{"compound": "Zr₂Au₃Al", "space_group": "Fmmm", "method": "r2SCAN meta-GGA", "DOS(E_F) (with SOC) [per eV per atom]": 0.51}
{"compound": "CsRb₃Cd₂Ge₂", "space_group": "Pm", "method": "r2SCAN meta-GGA", "energy above the convex hull [meV per atom]": 3, "cohesive energy per atom [eV per atom]": 1.79, "mass per unit volume [g/cc]": 4.09}
{"compound": "HfVAl", "space_group": "Imma", "method": "r2SCAN meta-GGA", "DOS(E_F) (with SOC) [per eV per atom]": 0.76, "SOC-corrected cohesive energy [eV per atom]": 5.09}
{"compound": "WMo₃Se₂S₆", "space_group": "P3m1", "method": "r²SCAN+rVV10", "formation energy from the elements [eV per atom]": -0.90}